{"formula": "MgCdSeS", "sg": "P3m1", "case": "holes", "xc": "HSE06 with spin–orbit coupling", "largest ratio of power factor to scattering time at 600 K with a thermopower of at least 100 μV/K in magnitude [×10¹⁰ W/(m K² s)]": 14}
{"formula": "alpha-GaPO4", "case": "electrons", "xc": "HSE06 with spin–orbit coupling", "maximum S²σ/τ at 300 K [×10¹⁰ W/(m K² s)]": 2.9, "maximum S²σ/τ at 600 K [×10¹⁰ W/(m K² s)]": 8.2, "maximum S²σ/τ at 900 K [×10¹⁰ W/(m K² s)]": 14}
{"formula": "NbFeP", "sg": "Pnma", "case": "holes", "xc": "r2SCAN with spin–orbit coupling", "remark": "The undoped crystal's own electrons and holes change the coefficient by 10 μV/K or more up to 10²¹ per cm³ at 300 K, up to 10²¹ at 600 K and up to 10²¹ at 900 K, and the second set's often at heavier doping and lower temperature too. Those values, of which some even have their sign reversed, hang on the overlap, and on giving electrons and holes the same relaxation time. r2SCAN can close a real gap", "maximum S²σ/τ at 900 K [×10¹⁰ W/(m K² s)]": 0.19}
{"formula": "YN", "sg": "P6_3/mmc", "case": "holes", "xc": "HSE06 with spin–orbit coupling", "maximum S²σ/τ at 300 K [×10¹⁰ W/(m K² s)]": 6.6, "maximum S²σ/τ at 600 K [×10¹⁰ W/(m K² s)]": 24, "maximum S²σ/τ at 900 K [×10¹⁰ W/(m K² s)]": 48}
{"formula": "NbP2", "sg": "C2/m", "case": "electrons", "xc": "HSE06 with spin–orbit coupling", "maximum S²σ/τ at 300 K [×10¹⁰ W/(m K² s)]": 5.9, "maximum S²σ/τ at 600 K [×10¹⁰ W/(m K² s)]": 18, "maximum S²σ/τ at 900 K [×10¹⁰ W/(m K² s)]": 32}
{"formula": "C12H12F4O8Zn", "sg": "P-1", "case": "electrons", "xc": "HSE06 with spin–orbit coupling", "maximum S²σ/τ at 300 K [×10¹⁰ W/(m K² s)]": 6.0, "maximum S²σ/τ at 600 K [×10¹⁰ W/(m K² s)]": 7.1, "maximum S²σ/τ at 900 K [×10¹⁰ W/(m K² s)]": 6.4}
{"formula": "Cu2Al2SeS3", "sg": "C2", "case": "holes", "xc": "HSE06 with spin–orbit coupling", "maximum S²σ/τ at 300 K [×10¹⁰ W/(m K² s)]": 15, "maximum S²σ/τ at 600 K [×10¹⁰ W/(m K² s)]": 43, "maximum S²σ/τ at 900 K [×10¹⁰ W/(m K² s)]": 63}
{"formula": "LiSr2NH2", "sg": "Pnma", "case": "holes", "xc": "HSE06 with spin–orbit coupling", "remark": "The holes are so heavy that they may hop rather than move in bands, which the calculation assumes", "maximum S²σ/τ at 300 K [×10¹⁰ W/(m K² s)]": 21, "maximum S²σ/τ at 600 K [×10¹⁰ W/(m K² s)]": 21, "maximum S²σ/τ at 900 K [×10¹⁰ W/(m K² s)]": 18}
{"formula": "Rb2AgAsS4", "sg": "P-1", "case": "electrons", "xc": "HSE06 with spin–orbit coupling", "largest ratio of power factor to scattering time at 300 K with a thermopower of at least 100 μV/K in magnitude [×10¹⁰ W/(m K² s)]": 3.3}
{"formula": "AuOF", "sg": "R-3", "case": "holes", "xc": "HSE06 with spin–orbit coupling", "remark": "The holes are so heavy that they may hop rather than move in bands, which the calculation assumes", "maximum S²σ/τ at 300 K [×10¹⁰ W/(m K² s)]": 6.2, "maximum S²σ/τ at 600 K [×10¹⁰ W/(m K² s)]": 6.3, "maximum S²σ/τ at 900 K [×10¹⁰ W/(m K² s)]": 6.0}
{"formula": "Sr2Cu2ZnO2S2", "sg": "I4/mmm", "case": "electrons", "xc": "r2SCAN with spin–orbit coupling", "maximum S²σ/τ at 300 K [×10¹⁰ W/(m K² s)]": 1.9, "maximum S²σ/τ at 600 K [×10¹⁰ W/(m K² s)]": 5.3, "maximum S²σ/τ at 900 K [×10¹⁰ W/(m K² s)]": 9.4}
{"formula": "pyrite-type PdSb2", "case": "holes", "xc": "r2SCAN with spin–orbit coupling", "remark": "The undoped crystal's own electrons and holes change the coefficient by 10 μV/K or more up to 10²¹ per cm³ at 300 K, up to 10²¹ at 600 K and up to 10²¹ at 900 K, and the second set's often at heavier doping and lower temperature too. Those values hang on the overlap, and on giving electrons and holes the same relaxation time. HSE06 gives these bands no gap", "maximum S²σ/τ at 300 K [×10¹⁰ W/(m K² s)]": 6.9, "maximum S²σ/τ at 600 K [×10¹⁰ W/(m K² s)]": 15, "maximum S²σ/τ at 900 K [×10¹⁰ W/(m K² s)]": 15}
{"formula": "half-Heusler TaRuSb", "case": "holes", "xc": "r2SCAN with spin–orbit coupling", "remark": "The undoped crystal's own electrons and holes change the coefficient by 10 μV/K or more up to 10¹⁹ per cm³ at 900 K, and the second set's often at heavier doping and lower temperature too. Those values hang on the gap, and on giving electrons and holes the same relaxation time. HSE06 gives these bands a gap of 1.27 eV", "maximum S²σ/τ at 300 K [×10¹⁰ W/(m K² s)]": 23, "maximum S²σ/τ at 600 K [×10¹⁰ W/(m K² s)]": 71, "maximum S²σ/τ at 900 K [×10¹⁰ W/(m K² s)]": 120}
{"formula": "1T-ZrS2", "sg": "P-3m1", "case": "holes", "xc": "r2SCAN with spin–orbit coupling", "remark": "The undoped crystal's own electrons and holes change the coefficient by 10 μV/K or more up to 10¹⁸ per cm³ at 900 K, and the second set's often at heavier doping and lower temperature too. Those values hang on the gap, and on giving electrons and holes the same relaxation time. r2SCAN usually makes a gap too narrow. HSE06 gives these bands a gap of 1.66 eV", "maximum S²σ/τ at 300 K [×10¹⁰ W/(m K² s)]": 12, "maximum S²σ/τ at 600 K [×10¹⁰ W/(m K² s)]": 26, "maximum S²σ/τ at 900 K [×10¹⁰ W/(m K² s)]": 53}
{"formula": "Ba3SrZn2W2O12", "sg": "R3m", "case": "electrons", "xc": "r2SCAN with spin–orbit coupling", "maximum S²σ/τ at 300 K [×10¹⁰ W/(m K² s)]": 17, "maximum S²σ/τ at 600 K [×10¹⁰ W/(m K² s)]": 26, "maximum S²σ/τ at 900 K [×10¹⁰ W/(m K² s)]": 27}
{"formula": "ZnBeSe2", "sg": "Pmn2_1", "case": "holes", "xc": "r2SCAN with spin–orbit coupling", "largest ratio of power factor to scattering time at 600 K with a thermopower of at least 100 μV/K in magnitude [×10¹⁰ W/(m K² s)]": 13}